First-principles data

Compound; System; Method; Remark; log10 of the upper-bound first-order rate constant (s⁻¹) in the high-pressure limit at 200 °C; log10 of the upper-bound first-order rate constant (s⁻¹) in the high-pressure limit at 300 °C; log10 of the upper-bound first-order rate constant (s⁻¹) in the high-pressure limit at 400 °C
gas-phase reaction SnCl3(NC4H8) → SnCl3 + NC4H8; NC4H8: pyrrolidino; a collision-limit estimate on PBE0-D3(BJ); not checked against measurements; -5.1; -0.7; 2.3
gas-phase reaction Ni(iPr-fmd)2 → Ni(iPr-fmd) + iPr-fmd; iPr-fmd: N,N'-diisopropylformamidinato; a collision-limit estimate on ωB97M(2)//PBE0-D3(BJ); "not checked against measurements; a ground state's spin is unsure"; -19.4; -12.2; -7.1
gas-phase reaction MoCl5(py) → MoCl5 + pyridine; py: pyridine; a collision-limit estimate on PBE0-D3(BJ); not checked against measurements; 6.9; 9.0; 10.4
the gas-phase reaction ReEt(CO)5 → ReEt(CO)4 + CO; -; a collision-limit estimate on r²SCAN-D4//PBE0-D3(BJ); not checked against measurements; 2.5; 5.1; 6.9
gas-phase reaction V(NtBu)Br3 → V(NtBu)Br2 + Br; -; a collision-limit estimate on PBE0-D3(BJ); not checked against measurements; -11.6; -6.3; -2.7
gas-phase reaction AsMe2(NHtBu) → AsMe2 + NHtBu; -; a collision-limit estimate on ωB97M-V//PBE0-D3(BJ); not checked against measurements; -9.3; -4.2; -0.6
gas-phase reaction RuCpEt(CO)2 → RuCp(CO)2 + Et; -; a collision-limit estimate on r²SCAN-D4//PBE0-D3(BJ); not checked against measurements; -2.2; 1.7; 4.4
gas-phase reaction RhCp(C2H4)2 → Rh(C2H4)2 + Cp; -; a collision-limit estimate on r²SCAN-D4//PBE0-D3(BJ); not checked against measurements; -17.0; -10.6; -6.1
gas-phase reaction Mo(CO)3 → Mo(CO)2 + CO; -; a collision-limit estimate on ωB97M-V//PBE0-D3(BJ); not checked against measurements; -6.7; -2.2; 0.9
gas-phase reaction Ru(chd)(CO)3 → Ru(chd)(CO)2 + CO; chd: 1,3-cyclohexadiene; a collision-limit estimate on r²SCAN-D4//PBE0-D3(BJ); not checked against measurements; -1.6; 1.9; 4.3
the gas-phase reaction ZrEt3 → ZrEt2 + Et; -; a collision-limit estimate on CCSD(T)//PBE0-D3(BJ); "not checked against measurements; a ground state's spin is unsure"; -12.4; -7.0; -3.3
the gas-phase reaction Lu(NH2)3 → Lu(NH2)2 + NH2; -; a collision-limit estimate on PBE0-D3(BJ); not checked against measurements; -23.9; -16.5; -11.3
gas-phase reaction ZrCl2(NH2)2 → ZrCl(NH2)2 + Cl; -; a collision-limit estimate on ωB97M-V//PBE0-D3(BJ); not checked against measurements; -38.1; -28.5; -21.8
gas-phase reaction GeH3(nPr) → GeH3 + nPr; -; a collision-limit estimate on ωB97M(2)//PBE0-D3(BJ); not checked against measurements; -16.2; -10.1; -5.8
gas-phase reaction Ga(EtCp) → Ga + EtCp; -; a collision-limit estimate on PBE0-D3(BJ); not checked against measurements; -20.1; -13.6; -9.0
the gas-phase reaction Ge(OtBu)2 → Ge(OtBu) + OtBu; -; a collision-limit estimate on PBE0-D3(BJ); not checked against measurements; -20.7; -13.6; -8.6
the gas-phase reaction SnMe3(NH2) → SnMe2(NH2) + Me; -; a collision-limit estimate on r²SCAN-D4//PBE0-D3(BJ); not checked against measurements; -9.6; -4.8; -1.4
gas-phase reaction Sn(iBu)Cl3 → SnCl3 + iBu; -; a collision-limit estimate on PBE0-D3(BJ); not checked against measurements; -9.7; -4.5; -0.8
gas-phase reaction SeH(SH) → SeH + SH; -; a collision-limit estimate on r²SCAN-D4//PBE0-D3(BJ); not checked against measurements; -9.3; -4.9; -1.7
the gas-phase reaction ReBr6 → ReBr5 + Br; -; a collision-limit estimate on PBE0-D3(BJ); "not checked against measurements; spin-orbit coupling is treated only roughly"; 10.1; 11.3; 12.1
gas-phase reaction SiH3(iBu) → SiH3 + iBu; -; a collision-limit estimate on r²SCAN-D4//PBE0-D3(BJ); not checked against measurements; -16.7; -10.4; -6.1
the gas-phase reaction GeCl3(NHMe) → GeCl3 + NHMe; -; a collision-limit estimate on r²SCAN-D4//PBE0-D3(BJ); not checked against measurements; -13.4; -7.8; -3.8
gas-phase reaction CaMe2 → CaMe + Me; -; a collision-limit estimate on CCSD(T)//PBE0-D3(BJ); not checked against measurements; -6.8; -2.7; 0.1
the gas-phase reaction YCp2(NHtBu) → YCp2 + NHtBu; -; a collision-limit estimate on PBE0-D3(BJ); not checked against measurements; -20.7; -13.5; -8.5